First-principles data

Calculations on orthorhombic Na3Sb (sodium antimonide) (space group Pmm2) (+0.8% [010] uniaxial strain) with r2SCAN yield a total energy per atom referenced to zero strain of 0.226 meV per atom and an axial stress under uniaxial loading (tensile positive) of 0.407 GPa.
With CHGNet 0.3.0+D3(BJ) (machine-learned potential), we obtain for Sr2AlNbO6 (space group P4/mmm) (+1.6% biaxial strain in the (001) plane) a total energy per atom referenced to zero strain of 6.899 meV per atom and a mean in-plane stress σ_∥ (positive = tensile) of 5.517 GPa.
With PET-OMat-S (machine-learned potential), we obtain for trigonal Cu2CdSnO4 (space group P-3m1) (biaxially strained by +1.2% in the (0001) plane) a total energy per atom referenced to zero strain of 1.625 meV per atom and a mean in-plane stress σ_∥ (positive = tensile) of 1.417 GPa.
With PET-OMat-S (machine-learned potential), we obtain for HfSiO4 (space group Cmmm) (-0.75% uniaxial strain along [001]) a total energy per atom referenced to zero strain of 0.629 meV per atom and an axial stress under uniaxial loading (tensile positive) of -2.673 GPa.
With LDA, we obtain for rhombohedral BiSb3Te6 (space group R3m) (biaxially strained by -4.5% in the (0001) plane) a total energy per atom referenced to zero strain of 31.93 meV per atom and a mean in-plane stress σ_∥ (positive = tensile) of -3.629 GPa.
With GFN1-xTB (tight binding), we obtain for tetragonal Ge5Sn (space group I-4m2) (+0.75% [001] uniaxial strain) a total energy per atom referenced to zero strain of 0.258 meV per atom and an axial stress under uniaxial loading (tensile positive) of 0.451 GPa.
With MACE-MPA-0 (machine-learned potential), we obtain for monoclinic Ga3AlO6 (space group Cm) (biaxially strained by -0.8% in the (100) plane) a total energy per atom referenced to zero strain of 1.038 meV per atom and a mean in-plane stress σ_∥ (positive = tensile) of -1.952 GPa.
Calculations on tetragonal NaZnAs (space group P4/nmm) (biaxially strained by +2.25% in the (001) plane) with PBEsol yield a total energy per atom referenced to zero strain of 5.415 meV per atom and a mean in-plane stress σ_∥ (positive = tensile) of 2.008 GPa.
With revPBE+D3(BJ), we obtain for rhombohedral Ba2PCl (space group R-3m) (+0.8% [11-20] uniaxial strain) a total energy per atom referenced to zero strain of 0.298 meV per atom and an axial stress under uniaxial loading (tensile positive) of 0.337 GPa.
With PBE+D4, we obtain for trigonal InGa3Te2Se2 (space group P3m1) (-2.4% (0001) biaxial strain, out-of-plane dimension fixed) a total energy per atom referenced to zero strain of 10.29 meV per atom and a mean in-plane stress σ_∥ (positive = tensile) of -2.561 GPa.
With PET-OMat-S (machine-learned potential), we obtain for tetragonal K2HgO2 (space group I4/mmm) (+1% axial strain along [110] at fixed cross-section) a total energy per atom referenced to zero strain of 0.285 meV per atom and an axial stress under uniaxial loading (tensile positive) of 0.385 GPa.
With LDA, we obtain for H2CdO2 (space group P-3m1) (+1% biaxial strain in the (0001) plane, other dimensions held) a total energy per atom referenced to zero strain of 1.113 meV per atom and a mean in-plane stress σ_∥ (positive = tensile) of 1.875 GPa.
Calculations on 4H-Cu (space group P63/mmc) (+1.5% uniaxial strain along [11-20], other dimensions held) with PET-OMat-S (machine-learned potential) yield a total energy per atom referenced to zero strain of 1.693 meV per atom and an axial stress under uniaxial loading (tensile positive) of 2.951 GPa.
Calculations on tetragonal PbSrTi2O6 (space group P4/mmm) (strained +1.5% in shear between [110] and [001]) with CHGNet 0.3.0 (machine-learned potential) yield a total energy per atom referenced to zero strain of -0.087 meV per atom and a shear stress τ of 0.909 GPa.
With PET-OMat-S (machine-learned potential), we obtain for ZnInAlO4 (space group Imma) (-4.5% uniaxial strain along [010], other dimensions held) a total energy per atom referenced to zero strain of 20.13 meV per atom and an axial stress under uniaxial loading (tensile positive) of -12.90 GPa.
With MACE-MPA-0 (machine-learned potential), we obtain for rhombohedral Sn3Si5 (space group R3m) (biaxially strained by +0.8% in the (0001) plane) a total energy per atom referenced to zero strain of 1.280 meV per atom and a mean in-plane stress σ_∥ (positive = tensile) of 0.983 GPa.